{"compound": "gas-phase dissociative electron attachment e⁻ + InH2(NEt2) → InH2⁻ + NEt2", "method": "B2GP-PLYP-D3(BJ)//ωB97X-D3(BJ)", "remark": "not checked against measurements", "thermochemical threshold energy at 0 K [eV]": 1.42}
{"compound": "the gas-phase dissociative ionization e⁻ + B(SiH3)Cl2 → BCl2⁺ + SiH3 + 2 e⁻", "method": "B2GP-PLYP-D3(BJ)//ωB97X-D3(BJ)", "remark": "not checked against measurements", "thermochemical threshold energy at 0 K [eV]": 10.92}
{"compound": "process SiHClI2(g) + e⁻ → SiHI2(g) + Cl⁺(g) + 2e⁻", "method": "CCSD(T)//ωB97X-D3(BJ)", "remark": "not checked against measurements", "thermochemical threshold energy at 0 K [eV]": 17.34}
{"compound": "dissociative electron ionisation of an isolated LuBr2 molecule into LuBr⁺, atomic bromine and 2 outgoing electrons", "method": "ωB97M-V//ωB97X-D3(BJ)", "remark": "not checked against measurements", "thermochemical threshold energy at 0 K [eV]": 10.83}
{"compound": "WF + H⁻ channel of DEA to gaseous WHF", "method": "CCSD(T)//ωB97X-D3(BJ)", "remark": "not checked against measurements", "thermochemical threshold energy at 0 K [eV]": 2.34}
{"compound": "gas-phase dissociative ionization e⁻ + GeH(NMe2)2 → GeH(NMe2) + NMe2⁺ + 2 e⁻", "method": "r2SCAN-D4//ωB97X-D3(BJ)", "remark": "not checked against measurements; a ground state's spin is unsure; the ion is taken intact, though it has a lower isomer", "thermochemical threshold energy at 0 K [eV]": 9.87}
{"compound": "gas-phase electron-impact dissociative ionization e + Fe(PF3)2 → Fe(PF3)⁺ + PF3 + 2e", "method": "ωB97M-V//ωB97X-D3(BJ)", "remark": "not checked against measurements", "thermochemical threshold energy at 0 K [eV]": 7.35}
{"compound": "gas-phase dissociative ionization e⁻ + AsCl2(SMe) → AsCl(SMe)⁺ + Cl + 2 e⁻", "method": "CCSD(T)//ωB97X-D3(BJ)", "remark": "not checked against measurements", "thermochemical threshold energy at 0 K [eV]": 10.73}
{"compound": "gas-phase DEA reaction SiHI + e⁻ → SiI⁻ + H", "method": "B2GP-PLYP-D3(BJ)//ωB97X-D3(BJ)", "remark": "not checked against measurements", "thermochemical threshold energy at 0 K [eV]": 1.51}
{"compound": "ion-pair production in the gas phase (e + ZrOF → ZrF⁺ + O⁻ + e)", "method": "r2SCAN-D4//ωB97X-D3(BJ)", "remark": "not checked against measurements", "thermochemical threshold energy at 0 K [eV]": 13.03}
{"compound": "gas-phase DEA reaction YBr2 + e⁻ → YBr⁻ + Br", "method": "CCSD(T)//ωB97X-D3(BJ)", "remark": "not checked against measurements", "thermochemical threshold energy at 0 K [eV]": 3.51}
{"compound": "gas-phase ion-pair formation e⁻ + ZrCl4(NHMe2) → ZrCl4⁻ + HNMe2⁺ + e⁻", "method": "r2SCAN-D4//ωB97X-D3(BJ)", "remark": "not checked against measurements", "thermochemical threshold energy at 0 K [eV]": 7.46}
{"compound": "process CF3CH2OH(g) + e⁻ → CF2CH2OH(g) + F⁺(g) + 2e⁻", "system": "parent molecule: 2,2,2-trifluoroethanol", "method": "PBE0-D3(BJ)//ωB97X-D3(BJ)", "thermochemical threshold energy at 0 K [eV]": 22.69}
{"compound": "ion-pair production in the gas phase (e + InClBr2 → InBr2⁺ + Cl⁻ + e)", "method": "PBE0-D3(BJ)//ωB97X-D3(BJ)", "remark": "not checked against measurements", "thermochemical threshold energy at 0 K [eV]": 7.88}
{"compound": "gas-phase dissociative electron attachment e⁻ + SiMe3(OAc) → SiMe2(OAc) + CH3⁻", "method": "B2GP-PLYP-D3(BJ)//ωB97X-D3(BJ)", "remark": "not checked against measurements", "thermochemical threshold energy at 0 K [eV]": 3.94}
{"compound": "process COBr2(g) + e⁻ → COBr(g) + Br⁺(g) + 2e⁻", "method": "B2GP-PLYP-D3(BJ)//ωB97X-D3(BJ)", "remark": "not checked against measurements", "thermochemical threshold energy at 0 K [eV]": 14.00}